Computed values

We ran HSE06 on CdZn4Be3Se8 (P1, triclinic) (carriers: holes) and found that its minimum effective mass of holes over all directions at the HSE06 level is 0.30 mₑ, its largest principal hole effective mass (HSE06) is 1.36 mₑ, its assured DOS mass m_d* for holes from HSE06 is 0.60 mₑ, its valence-band N_v*K* at the HSE06 level is 1.1, its assured HSE06 complexity factor for holes is 1.1 and its HSE06 minimum direct VB1–VB2 splitting near the VBM is 0.11 eV.
When Be3TeSe2 (Cmc21, orthorhombic) (carriers: holes) is calculated with HSE06, the minimum effective mass of holes over all directions at the HSE06 level is 0.38 mₑ, the largest principal hole effective mass (HSE06) is 0.97 mₑ, the assured DOS mass m_d* for holes from HSE06 is 0.52 mₑ, the valence-band N_v*K* at the HSE06 level is 0.9, the assured HSE06 complexity factor for holes is 0.9 and the HSE06 minimum direct VB1–VB2 splitting near the VBM is 0.08 eV.
When Mg2CdZnTe4 (I-4, tetragonal) (carriers: holes) is calculated with HSE06, the minimum effective mass of holes over all directions at the HSE06 level is 0.66 mₑ, the largest principal hole effective mass (HSE06) is 0.71 mₑ, the assured DOS mass m_d* for holes from HSE06 is 0.94 mₑ, the valence-band N_v*K* at the HSE06 level is 1.6, the assured HSE06 complexity factor for holes is 1.6 and the HSE06 minimum direct VB1–VB2 splitting near the VBM is 0.01 eV.